Computed values

We ran LAK on r²SCAN geometries on a Ga atom (bonded to 5 O; 3.17 Å from the defect) at interstitial H (charge -1; as a hydroxyl; nearest metals Ga at 2.3 Å, Ga at 2.6 Å, Ga at 2.7 Å, Zn at 3.0 Å and Ga at 3.2 Å) in amorphous GaZnO_x (Ga/Zn = 5/1) (remark: such values missed their lab check; a learned potential made the glass; metals trap two of the electrons; includes a lasting rearrangement of the glass) and found that its quadrupole interaction constant C_Q of the ⁷¹Ga nucleus is 23.2 MHz. We ran HSE06 on r²SCAN geometries on BAs (F-43m) with Zn on 6.25% of the B sites (2.3×10²¹ cm⁻³) (periodic array of neutral dopants, at the undoped r2SCAN lattice, no spin-orbit coupling) (remark: this method missed its lab check) and found that its calculated dopant-induced band-gap change ΔE<sub>g</sub> between host-derived band edges is -0.320 eV. When the etch step F(g) → F (on the site's own Si), with none of the surface's bonds parted (the first reaction of F• near the Si-Si back bond of (*Si)3SiCl) on Si(111) with one Cl on each top Si atom (surface area of 1.15 nm² per cell) is calculated with HSE06-D3(BJ)//r²SCAN+rVV10 (remark: not checked against measurements; the gas has taken charge in one state, which semilocal DFT tends to put too low), the initial-state adsorption energy E<sub>ads</sub> (negative values indicate binding) is -0.26 eV. When Cl_S substitutional defect at a 30° Shockley partial with S core in zinc sulphide in F-43m, No. 216 (Burgers vector 1/6⟨112⟩, line along ⟨110⟩, glide plane (111), core structure: glide set, unreconstructed, one defect per 15.2 Å of line) is calculated with r²SCAN, the d<sub>min</sub>(Cl–X) in bulk, X = any neighboring atom, charge state +1 is 2.56 Å and the Löwdin charge of Cl in the bulk, charge state +1 is -0.64 e. When a Ta atom (bonded to 5 Cl, and to F of the surface) of intact adsorbed TaCl5 on fluorinated monoclinic HfO2(-111), with 18.3 F per nm² (coverage 0.76 per nm²) is calculated with PBEsol ΔSCF on r²SCAN+rVV10 geometries (remark: its lab check passed, but had no case like this; the surface is metastable, as it has a lower form; partly dissociated, with a bond stretched by over 18%; its calibration, in a metal, may not carry over; a bond of the surface opens; less sure for a transition metal in a compound), the BE(Ta 4f7/2) relative to E<sub>vac</sub> of the surface prior to adsorption (single-line experimental calibration) is 33.64 eV. When Pt on Ge's site in diamond-cubic Ge in Fd-3m (at the measured lattice, charge +1, spin 1/2, about C3v symmetry, nucleus: Ge with 4 Ge at 2.45 to 2.46 Å, 6.21 Å from the atom with the most spin, mean of 3 alike) is calculated with PBEsol on HSE06 geometries (remark: sensitive to the k-mesh), the spin density integrated over the atom's Voronoi cell is 0.019 electrons. We ran ωB97M-V/C-PCM//B3LYP-D4 on the aqueous process that converts HCl + Ga(OH)<sub>2</sub>(NHGaF(OH)(H<sub>2</sub>O))(H<sub>2</sub>O) to Ga(OH)<sub>2</sub>(NH<sub>2</sub>)(H<sub>2</sub>O) + GaFCl(OH)(H<sub>2</sub>O) (un-ionized molecules at 1 M in pure water, without explicit solvation) (remark: checked against only a few measurements) and found that its Δ<sub>r</sub>G(25 °C) is -57.4 kJ/mol. When diffusion of the pair of substitutional Ti and a vacancy on Al sites in bulk CsCl-type IrAl is calculated with RPBE (remark: not checked against measurements), the E<sub>m</sub> is 3.28 eV.